Computed values

r²SCAN+rVV10 gives the reaction SiH4(g) + H* → SiH3* + H2(g) (exchange with a surface group; the molecule's Si atom gives one of its own H atoms to the leaving group, and takes the surface's) at a surface Si atom on H-covered Si(111) (1.15 nm² cell) a d(Si–Si) at the TS (bond formed) of 4.10 Å, a R(Si-H) in the transition-state geometry, new bond of 2.87 Å, a d(H–H) at the TS (bond formed) of 1.14 Å, a length of the shortest of 3 scissile Si–H bonds in the TS geometry of 1.50 Å, a TS bond length r(Si–H), longest of 3 bonds broken in the reaction of 1.65 Å and a lower-bound estimate of the transition structure's imaginary frequency of 1031 cm^-1.